Computed values

formula, space group, case, functional, remark, result, expt.
CaRu4As12, Im-3, -, HSE06, -, calculated E_gap 0.00 eV, -
Cu2SrS2, P-3m1, -, HSE06, -, ΔH_f -1.10 eV atom⁻¹, -
monoclinic La2SiO5, -, "neutral O-site vacancy (VO), in the oxygen-rich limit", r²SCAN, -, E_form 5.80 eV, -
Mg2MnPd5, Pbam, (201) surface, r²SCAN, on (201), ΔE‡_diss from H2S(g) (r²SCAN) 0.00 eV, -
AlCuLi2O4, P2/m, -, r²SCAN, -, ΔH_f -2.11 eV atom⁻¹, -
Cu7Ge, Pmmn, -, r²SCAN, -, average vacancy-set energy 0.39 eV, -
TiCd2O4, Fd-3m, neutral O-site vacancy (VO), r²SCAN, -, change in net magnetic moment per vacancy 0.00 μ_B, -
Mg2BaSb2, P-3m1, -, DD-r2SCANH with spin-orbit coupling, -, calculated E_gap 1.43 eV, -
Ga4Sb3As, I-42m, interstitial Al atom (Al_i), "the study of a defect (r2SCAN+rVV10, against HSE06's band edges)", -, ΔE_f of the defect at midgap under optimal growth conditions for its formation 2.65 eV; interstitial E_f at E_F = E_g/2 (elemental chemical potential) 2.31 eV, -
AlB2-type ZrB2, P6/mmm, -, the RPA on formation and cohesion (on r2SCAN's orbitals), -, cohesive energy E_coh from ACFDT-RPA 6.77 eV atom⁻¹, "cohesive energy = 7.11 eV per atom (hexagonal, atomization energy from thermochemical data at 298 K)"
Sc3Se2S2, Cmmm, -, r²SCAN, -, theoretical density 4.02 g/cm3; decomposition energy (negative if stable) 8 meV per atom; cohesive energy per atom 5.38 eV atom⁻¹; total density of states (TDOS) at E_F 0.27 per eV per atom, -
Ga4CdAs4S, R3m, -, HSE06, -, calculated E_gap 1.33 eV, -